DFT results

CaSnAs (P4/nmm) | DFT-PBEsol | formation energy: -0.75 eV/atom
MgAl₄GeN₆ (P2₁) | DFT-r2SCAN | formation energy: -1.31 eV/atom
Sc₃MgN (Pm3̄m) | DFT-r2SCAN | formation energy: -0.90 eV/atom
HfNiGe (Pnma) | DFT-r2SCAN | formation energy: -0.77 eV/atom
Zn₄PS₂Br (Pmn2₁) | DFT-HSE06 | formation energy: -0.76 eV/atom
BeInAl₂AsSe₃S (P1) | DFT-r2SCAN | formation energy: -0.87 eV/atom
Rb₄NaVWO₄F₈ (Pmm2) | r2SCAN+rVV10 | formation energy: -2.92 eV/atom
In₉AlSb₂As₈ (P4̄) | r2SCAN+rVV10 | formation energy: -0.34 eV/atom